DFT results

formula & symmetry & case & functional & result \\
\hline
ordered TiSi0.75Ge0.25 & P2/m & at a pressure of 5 GPa & LDA & density of states within about 0.2 eV of the Fermi energy 0.552 states/eV per atom \\
ordered PtNiSi0.5Ge1.5 & Pm & - & SevenNet-0 (machine-learned potential) & lowest q = 0 optical phonon frequency ν_opt (minus sign if imaginary) 36.54 cm⁻¹ \\
BiInS3 & - & sheet & LDA & mean in-plane stiffness (2D Young's modulus) 76.45 N/m \\
Ru3RhN & Pm-3m & - & LDA & bulk modulus B0 338 GPa \\
Ge7C & P-43m & - & SevenNet-l3i5 (machine-learned potential) & Voigt–Reuss–Hill shear modulus 19.65 GPa; modulus of elasticity (Hill average) 53.29 GPa; second-order elastic constant C11 81.91 GPa; second-order elastic constant C12 51.74 GPa; second-order elastic constant C44 23.44 GPa \\
InGaAl2N4 & I-4 & - & PBE0@PBE & calculated smallest direct gap 4.114 eV \\
InGaAlP3 & Imm2 & -1% biaxial strain in the (001) plane & PBE & longest Al bond length in the first coordination shell 2.393 Å; lattice strain Δd/d0 of the (001) planes 0.953 % \\
MnNBr & P-6m2 & at the lattice parameters of ReNBr & rVV10 & average nearest-neighbor distance ⟨dNN⟩ 2.084 Å; avg. 1NN shell distance (Mn site) 2.471 Å \\
FeCo2Ni & P4/mmm & - & MACE-MPA-0 (machine-learned potential) & volume per atom 11.3 Å^3/atom \\
PbSnCdSe3 & I4mm & - & PBEsol & density of states within about 0.2 eV of the Fermi energy 0.069 states/eV per atom \\
Si3Ge5 & Pmm2 & - & r2SCAN & volume per atom 21.7 Å^3/atom \\
face-centered cubic Pd & - & - & PBEsol & density of states within about 0.2 eV of the Fermi energy 2.144 states/eV per atom; avg. Fermi velocity vF 2.951 10⁵ m/s \\